Simulation summary

the (110) Co₄PdNi surface (Amm2, no. 38) (film thickness 4.3 Å) was studied in AM05, where its magnetization M equals 1.36 Bohr magnetons per atom.

Within HSE, AgTaCl6 (R-3) is found to have a calculated widest gap in the density of states around EF of 3.128 eV and a calculated energy separation between the highest filled and lowest empty states of 3.128 eV.